Calculated properties

1. TlK2PO4 (space group Imm2): HSE06 longest distance from O to its first shell of neighbours 1.552 Å